When BaCdAl [I4/mmm, #139] (lattice parameters set to BaMgAl values) is calculated with DFT-HSE06, the density of states within about 0.2 eV of the Fermi level is 0.541 states/eV per atom.
When MgBe3O4 [Cm, #8] is calculated with DFT-PBEsol, the static permittivity is 8.5.
When Zr2TiCu [P4/mmm] is calculated with DFT-HSE06 (remark: without LO-TO splitting), the top optical phonon is 244 cm-1.
When SnZrCl6 [R-3] is calculated with DFT (LDA), the computed band gap is 2.18 eV.
When ZrIrCoAl [F-43m, #216] (+1.2% (001) biaxial strain) is calculated with DFT-HSE06, the density of states within about 0.2 eV of the Fermi level is 0.210 states/eV per atom, the spin polarisation near the Fermi level is 100 %, the largest spin moment on one atom is 1.627 μB, the energy relative to the unstrained cell is 3.472 meV/atom and the mean in-plane stress, positive in tension is 3.106 GPa.
When Be2Si2P3As [C2] is calculated with PET-OMAD-S (machine-learned potential), the bulk modulus is 89 GPa.
We ran DFT-PBEsol on Sc4AlN5 [Immm, #71] and found that its bulk modulus is 218 GPa.
We ran rVV10 on SiSSe [Ima2, #46] (-1% (010) biaxial strain) (remark: doubtful: it relaxed to a cell whose proportions differ from the given one's by over 8%) and found that its lowest optical phonon at the zone centre (negative if imaginary) is 67.59 cm⁻¹.
We ran TASK on VPd7 [I4/mmm, #139] (+1% [110] uniaxial strain) and found that its computed band gap is 0.00 eV.
When LaAlB2O6 [R-3, #148] is calculated with HSE06+BSE (remark: doubtful), the binding energy of the lowest direct exciton is 1.407 eV, the energy of the lowest bright exciton is 6.166 eV and the refractive index at 589 nm with excitons is 1.808.
When ScRh3 [Pm-3m, #221] is calculated with PBEsol+DMFT, the largest lasting moment of a d shell in the paramagnet is 0.072 μB, the largest instantaneous moment of a d shell is 1.237 μB and the mass enhancement of the quasiparticles is 1.154.
When HfSeS [P-3m1, #164] ((2+2) SL) is calculated with CAM-B3LYP (remark: doubtful: differences from other cells or methods may come from unequal k-meshes, smearings or other settings), the computed band gap is 4.08 eV.
We ran MACE-MPA-0 (machine-learned potential) on Ga7P2As4Sb [R3m, #160] and found that its lowest optical phonon at the zone centre (negative if imaginary) is 31.49 cm⁻¹.
When Be2GePbP4 [I-4, #82] is calculated with MACE-MPA-0 (machine-learned potential), the elastic constant C44 is 44.76 GPa, the Poisson's ratio (Hill average) is 0.301, the longitudinal speed of sound in a polycrystal is 5.061 km/s, the transverse speed of sound in a polycrystal is 2.698 km/s and the elastic Debye temperature is 333.9 K.
When CoCu5 [P4/mmm, #123] (lattice parameters set to CoPt5 values) is calculated with DFT-PBEsol, the density of states within about 0.2 eV of the Fermi level is 0.739 states/eV per atom, the spin polarisation near the Fermi level is -51.59 % and the largest spin moment on one atom is 1.865 μB.
We ran OFR2 on Zr3Sb2 [R-3m, #166] and found that its density of states within about 0.2 eV of the Fermi level is 0.924 states/eV per atom.
We ran MN12-SX on HfMoSe3Te [P3m1, #156] and found that its computed band gap is 0.00 eV.
We ran PET-OMat-S (machine-learned potential) on Ag2SnS2Te [Imm2, #44] and found that its shear modulus (Hill average) is 12.62 GPa, its Young's modulus (Hill average) is 34.43 GPa, its Poisson's ratio (Hill average) is 0.364, its longitudinal speed of sound in a polycrystal is 3.360 km/s, its transverse speed of sound in a polycrystal is 1.555 km/s and its elastic Debye temperature is 171.9 K.
When Cd2SnS3 [Immm, #71] is calculated with DFT-r2SCAN, the density of states within about 0.4 eV of the Fermi level is 0.091 states/eV per atom, the shear modulus (Hill average) is 32.33 GPa, the Young's modulus (Hill average) is 84.27 GPa, the highest zone-centre vibration of the computed cell is 254.2 cm⁻¹, the Poisson's ratio (Hill average) is 0.303 and the longitudinal speed of sound in a polycrystal is 4.517 km/s.
When Sr2MgCrO6 [I4/m, #87] is calculated with DFT-HSE06 (remark: doubtful), the mean electron mass is 1.01 m_e.
We ran DFT-PBEsol on Rb2CdF2Br2 [I4/mmm, #139] (lattice parameters set to Rb2CdF2Cl2 values) and found that its lowest optical phonon at the zone centre (negative if imaginary) is 45.50 cm⁻¹, its mean electronic relative permittivity is 3.079, its long-wavelength refractive index (mean over directions) is 1.755 and its birefringence (extraordinary less ordinary index) is 0.099.
When 1T-TaSe2 (+0.8% [11-20] uniaxial strain) is calculated with rVV10 (remark: without LO-TO splitting), the top optical phonon is 249 cm-1.
When BaSnF6 [Cmme, #67] is calculated with DFT-HSE06, the energy of formation is -3.13 eV/atom.
We ran DFT-PBEsol on CoRhF6 [R-3, #148] and found that its net moment is 0.50 μB/atom.